{"formula": "hydrogen interstitial close to the amorphous La2O3/amorphous SiO2 interface", "case": "3.0 Å into the amorphous La2O3 from interface 2, bonded to 1 La + 1 O at charge +1, bonded to 3 La at charge -1", "xc": "DFT (r2SCAN)", "remark": "one site in one model; shallow levels aren't counted; its depth differs with its charge", "stable charge state at the VBM of amorphous La2O3 [e]": 1, "q at E_F = E_CBM of amorphous La2O3 [e]": -1}